CaZn [Pm-3m], (110) surface, 20.4 Å film
functional: r2SCAN+rVV10
work function: 3.14 eV

Zr3MnAl3Si2 (zirconium manganese aluminum silicide) [P-62m], (10-10) slab, 11.4 Å thick
functional: r2SCAN+rVV10
surface energy: 1.88 J/m2

Ru2CuAl3 [P4/mmm]
functional: r²SCAN
lattice constant a: 3.036 Å
lattice constant c: 8.592 Å
density: 7.269 g/cm³
mean distance to the nearest neighbour: 2.545 Å
shortest distance between two atoms: 2.509 Å

monoclinic double perovskite HfLa2MgO6, N-for-O substitution (site 3 of 3), with 8.33% nitrogen
functional: HSE
computed widest gap near the Fermi level: 2.917 eV
computed gap between filled and empty levels: 2.104 eV
net spin moment of the cell: 1 μB
largest spin moment on one atom: 0.708 μB

ZrMoO4 (zirconium molybdenum oxide) [I41/amd], (110) slab, 3.5 Å thick
functional: PBEsol+SOC
largest spin moment on one atom: 1.234 μB
largest orbital moment on one atom, in size: 0.045 μB

Cl6KNa2Sb [R3], neutral Cl vacancy (4-fold site), supercell size: 30 atoms
functional: DFT-LDA
net spin moment of the cell: 1 μB
largest spin moment on one atom: 0.703 μB

Y6ScInN8 (yttrium scandium indium nitride) [P2/m], Zr-for-Y substitution (site 1 of 4), 1 in every 12 substituted
functional: GGA-PBEsol
computed widest gap near the Fermi level: 0.377 eV
computed gap between filled and empty levels: 0.000 eV

AsClTe [P3m1], sheet, 2 monolayers
functional: rVV10
mean electron mass: 0.27 m_e

Ti3MoIr [Cmcm]
functional: GGA-PBEsol
elastic Debye temperature: 392.0 K

ScCu5 [P6/mmm]
functional: DFT-LDA
density of states within about 0.4 eV of the Fermi level: 0.582 states/eV per atom

Li4Ba2AsP3 [Amm2]
functional: GGA-PBEsol
bulk modulus: 46 GPa

HfSnSe4 (hafnium tin selenide) [P-3m1]
functional: r2SCAN+D3(BJ)
lattice constant a: 3.787 Å
lattice constant c: 12.43 Å

Cu2InSi [P21/m], (100) surface, 7.9 Å film
functional: N12
remark: doubtful
density of states within about 0.2 eV of the Fermi level: 0.457 states/eV per atom

Cs2MgMnF6 (cesium magnesium manganese fluoride) [P4/mmm]
functional: GGA-PBEsol
volume: 15.2 Å³/atom

Sc3Au3Zn2Sn intermetallic [Amm2]
functional: PET-MAD-S 1.6 (machine-learned potential)
elastic Debye temperature: 261.3 K

Sc4PdIn3 intermetallic [P4/mmm], (110) slab, 4.6 Å thick
functional: HSEsol
remark: doubtful: it includes the strain energy of another functional's geometry
surface energy: 1.20 J/m2

ILaNiO6 [P312]
functional: SOGGA
net moment: 0.22 μB/atom

V7Rh intermetallic [Im-3m], Fe-for-Rh substitution, 1 in every 4 substituted
functional: GGA-PBEsol
substitution energy: 0.57 eV

As2CaGa2O7 [R32], neutral O vacancy (2-fold site), 36-atom simulation cell, with respect to the elemental phases
functional: SevenNet-0+D3(BJ) (machine-learned potential)
defect formation energy: 3.18 eV

TiNiAl2 [P3m1], Au substituting for Ni, 1 in 9
functional: GGA-PBEsol
substitution energy: 0.19 eV

Sc2Zn2O5 (scandium zinc oxide) [R3m], Pb-for-Sc substitution (5-fold site), 1 in every 8 substituted
functional: GGA-PBEsol
remark: doubtful
net spin moment of the cell: 0.125 μB
largest spin moment on one atom: 0.022 μB

CN4Ti5 [I4/mmm]
functional: HSE12s
computed band gap: 0.00 eV

Bi3GaS3Te2Se [Pm]
functional: MACE-MPA-0 (machine-learned potential)
remark: doubtful: it includes the strain energy of another functional's geometry
energy of formation: -0.35 eV/atom

As3B2In2Sb [Cm]
functional: HSE
density of states within about 0.2 eV of the Fermi level: 0.063 states/eV per atom